1. amorphous InGaZnO4 of low density (4.75 g/cm³), In atom (bonded to 5 O at 2.04 to 2.21 Å), defect-free, quenched sample 1: LAK on r2SCAN geometries (remark: such values missed their lab check, which had only other elements; a learned potential made the glass) quadrupole coupling C_Q of ¹¹⁵In 272 MHz